With PET-MAD-S 1.6 (machine-learned potential), we obtain for Ti2HfCN2 (Imm2) a lowest optical phonon at the zone centre (negative if imaginary) of 165.6 cm⁻¹. With PET-OMAD-S+D3(BJ) (machine-learned potential), we obtain for monoclinic W₂MoS₃Se₃ (Cm) a lowest optical phonon at the zone centre (negative if imaginary) of 93.88 cm⁻¹. With PBE, we obtain for trigonal ordered Cd₀.₅Hg₀.₅S₀.₅Se₀.₅ (P3m1) a lowest optical phonon at the zone centre (negative if imaginary) of 29.56 cm⁻¹. With MACE-MPA-0 (machine-learned potential), we obtain for tetragonal TiNbO₄ (P4̄2₁m) a lowest optical phonon at the zone centre (negative if imaginary) of 89.46 cm⁻¹. Calculations on trigonal Ag₂CuAl (P3m1) with PBEsol yield a lowest optical phonon at the zone centre (negative if imaginary) of 62.57 cm⁻¹. With rVV10, we obtain for rhombohedral GeBi₂Te₄ (R3m) a lowest optical phonon at the zone centre (negative if imaginary) of 32.83 cm⁻¹. With PBE, we obtain for tetragonal LaPdRuSn₂ (I4̄m2) a lowest optical phonon at the zone centre (negative if imaginary) of 70.73 cm⁻¹. Calculations on monoclinic ordered In₀.₄Ga₀.₆As (C2) with PBEsol yield a lowest optical phonon at the zone centre (negative if imaginary) of 67.21 cm⁻¹.